{"compound": "HfTa2TiSi4", "space_group": "Pmmm", "system": "at 15 GPa", "method": "PBEsol", "mean atomic volume [Å^3/atom]": 14}
{"compound": "Ta2NbVO10", "space_group": "Pm", "system": "+1.5% uniaxial strain along [001]", "method": "HSEsol", "computed minimum direct energy gap [eV]": 3.083}
{"compound": "Sn3SSe5", "space_group": "R3", "system": "+0.75% biaxial strain in the (0001) plane", "method": "PBE+D3(BJ)", "CBM effective mass [m_0]": 0.28}
{"compound": "ordered W0.75Mo0.25O3", "space_group": "I4mm", "system": "-3% biaxial strain in the (001) plane, other dimensions held", "method": "PW91", "remark": "doubtful: the gap is so narrow that the bands may be inverted", "CBM effective mass [m_0]": 0.23}
{"compound": "HgPbBi2", "space_group": "P3m1", "method": "PBEsol", "crystallographic density Dx [g/cm^3]": 8.884, "average nearest-neighbor distance ⟨dNN⟩ [Å]": 2.928, "unit-cell parameter a [Å]": 4.856, "unit cell dimension c [Å]": 7.559, "average of the 4 shortest interatomic distances from the Pb site [Å]": 3.056}
{"compound": "MgZn2O3", "space_group": "P3m1", "system": "P3m1 order with 17% unlike pairs", "method": "MACE-MPA-0 (machine-learned potential)", "energy relative to the P3m1 ordering with 33% unlike pairs [meV per atom]": 1.920}
{"compound": "ordered PdSi0.25Ge0.75", "space_group": "I4mm", "system": "-2.4% uniaxial strain along [100]", "method": "PBE", "DOS within ~0.2 eV of EF [states/eV per atom]": 0.277, "total energy per atom referenced to zero strain [meV per atom]": 5.516, "applied uniaxial stress (σ > 0 for tension) [GPa]": -4.747}
{"compound": "marcasite-type FeSe2", "space_group": "Pnnm", "method": "HSE03", "computed minimum direct energy gap [eV]": 1.877}
{"compound": "WPtS2Se2", "space_group": "C2/m", "system": "at 2 GPa", "method": "rVV10", "computed band-gap energy [eV]": 0.0}
{"compound": "La8Te", "space_group": "P-62m", "system": "+3% biaxial strain in the (11-20) plane", "method": "PET-OMat-S (machine-learned potential)", "mean atomic volume [Å^3/atom]": 37}
{"compound": "ordered In0.75Al0.25N", "space_group": "Cmmm", "method": "PBE", "remark": "without LO-TO splitting", "highest-frequency Γ mode without LO–TO splitting [1/cm]": 580}
{"compound": "AgTaO3", "space_group": "Pm-3m", "system": "on the lattice of KTaO3", "method": "HSE06@PBE", "computed band-gap energy [eV]": 3.4}
{"compound": "In2Ga3P5", "space_group": "R3m", "system": "-0.75% biaxial strain in the (0001) plane", "method": "PET-OMat-S (machine-learned potential)", "total energy per atom referenced to zero strain [meV per atom]": 1.173, "mean in-plane normal stress in the tension-positive convention [GPa]": -1.110}
{"compound": "CrNiSe2", "space_group": "P-3m1", "system": "-0.8% uniaxial strain along [1-100]", "method": "WC", "DOS within ~0.2 eV of EF [states/eV per atom]": 0.584, "near-EF spin polarization [%]": 51.86, "max. atomic spin moment ms [μ_B]": 2.807}
{"compound": "marcasite-type RuSb2", "space_group": "Pnnm", "method": "PET-MAD-S 1.6+D3(BJ) (machine-learned potential)", "lowest optical-branch frequency at the BZ center (negative for an imaginary mode) [1/cm]": 92.42}
{"compound": "Sr2SnS4", "space_group": "Ama2", "method": "mBJ", "hole effective mass mh* harmonically averaged over directions [m_0]": 1.443}
{"compound": "PdTe2", "space_group": "Pa-3", "method": "optB88-vdW", "formation energy [eV atom⁻¹]": -0.3, "observed": "PdTe2 (P-3m1): formation enthalpy -75.75 kJ/mol (298.15 K, solution calorimetry)"}
{"compound": "MoTiN2", "space_group": "P-6m2", "method": "r2SCAN+SOC", "DOS within ~0.2 eV of EF [states/eV per atom]": 0.559, "average electron speed at the Fermi level [10⁵ m/s]": 2.409}
{"compound": "ordered Sn0.125Si0.875", "space_group": "P3m1", "system": "+1.2% uniaxial strain along [0001]", "method": "SCAN", "DOS within ~0.2 eV of EF [states/eV per atom]": 0.081}
{"compound": "Pb2ZrTiO6", "space_group": "P4mm", "method": "LDA", "mean atomic volume [Å^3/atom]": 13}
{"compound": "Lu2AgTl", "space_group": "Fm-3m", "method": "optB88-vdW", "computed band-gap energy [eV]": 0.0}
{"compound": "Sr2HfSnO6", "space_group": "P4/mmm", "system": "at 6 GPa", "method": "LDA", "unit-cell parameter a [Å]": 5.651, "unit cell dimension c [Å]": 4.019, "crystallographic density Dx [g/cm^3]": 7.354, "average nearest-neighbor distance ⟨dNN⟩ [Å]": 2.164, "min. O–1NN distance [Å]": 1.994, "longest center-to-vertex distance in the O coordination polyhedron [Å]": 2.009}
{"compound": "CsHgAs3O6", "space_group": "R3", "system": "-1% biaxial strain in the (0001) plane", "method": "HSE06@PBE", "computed minimum direct energy gap [eV]": 3.137}
{"compound": "CoAgSi2As2", "space_group": "R3m", "method": "MACE-MPA-0 (machine-learned potential)", "mean atomic volume [Å^3/atom]": 17}
{"compound": "Sc6Se2Te7", "space_group": "C2/m", "method": "rev-vdW-DF2", "mean atomic volume [Å^3/atom]": 29}
{"compound": "Ba2Na2CS", "space_group": "P-6m2", "method": "r2SCAN", "formation energy [eV atom⁻¹]": -0.3}
{"compound": "Cu2InGaO4", "space_group": "P-3m1", "system": "+1.5% shear strain between [11-20] and [1-100]", "method": "PBEsol", "total energy per atom referenced to zero strain [meV per atom]": 0.439, "stress in shear [GPa]": 0.763}
{"compound": "PdNi7Ge4Si4", "space_group": "Pm", "system": "+1.5% biaxial strain in the (001) plane", "method": "MACE-MPA-0 (machine-learned potential)", "total energy per atom referenced to zero strain [meV per atom]": 2.881, "mean in-plane normal stress in the tension-positive convention [GPa]": 2.297}
{"compound": "ordered In0.25Ga0.75P", "space_group": "P3m1", "method": "PBEsol", "computed minimum direct energy gap [eV]": 0.602}
{"compound": "YGe2SbTe5", "space_group": "P3m1", "system": "P3m1 order with 30% unlike pairs", "method": "rVV10", "energy relative to the P3m1 ordering with 20% unlike pairs [meV per atom]": 22.92}
{"compound": "MnRhCd2", "space_group": "Fm-3m", "system": "at 3 GPa", "method": "LDA", "computed band-gap energy [eV]": 0.0}
{"compound": "ReFe2Si", "space_group": "Fm-3m", "system": "on the lattice of MnFe2Si", "method": "PBEsol", "computed band-gap energy [eV]": 0.0}